formula	symmetry	system	method	distance between the Nb-Al neighbours that the load stretches most (at 0% tensile strain) [Å]	distance between the Nb-Al neighbours that the load stretches most (at 1% tensile strain) [Å]	distance between the Nb-Al neighbours that the load stretches most (at 2.5% tensile strain) [Å]	distance between the Nb-Al neighbours that the load stretches most (at 5% tensile strain) [Å]	distance between the Nb-Al neighbours that the load stretches most (at 7.5% tensile strain) [Å]	distance between the Nb-Al neighbours that the load stretches most (at 10% tensile strain) [Å]
NbAl3	I4/mmm	D022 structure, under a constant hydrostatic pressure of 8 GPa, in tension along [001], other stresses relaxed, stress and strain counted from the hydrostatic state	DFT (r2SCAN)	2.823	2.837	2.858	2.895	2.932	2.970